Task: estimate the r2SCAN meta-GGA result for the Si_In-Mg_In complex in bixbyite In2O3 in Ia-3, no. 206 (charge 0, C1 symmetry, atom: the defect's Si, with 4 O as neighbours) (remark: the structure may be metastable in r2SCAN; further local modes may be missing).
Answer: highest single-atom vibrational wavenumber with all other atoms frozen 607 cm^-1, Einstein wavenumber along the intermediate principal axis (all other atoms fixed) 543 cm^-1 and lowest vibrational wavenumber from the single-atom partial Hessian (all other atoms frozen) 522 cm^-1

Task: estimate the r2SCAN meta-GGA result for C on O's site next to C on O's site in HfO2 in Pca21 (charge -2, at a 3-fold site of O and a 4-fold site of O, C1 symmetry, atom: the other of the defect's two C, with 1 C, 4 Hf and 1 O as neighbours).
Answer: highest single-atom vibrational wavenumber with all other atoms frozen 785 cm^-1, Einstein wavenumber along the intermediate principal axis (all other atoms fixed) 776 cm^-1 and lowest vibrational wavenumber from the single-atom partial Hessian (all other atoms frozen) 570 cm^-1